{"formula": "SiMe3F adsorbed on bare Mo(110)", "case": "0.89 intact molecules per nm²", "xc": "rev-vdW-DF2", "remark": "at best metastable, as a reacted form is lower in r2SCAN+rVV10", "shortest F_ads–Mo_surf bond distance [Å]": 2.37}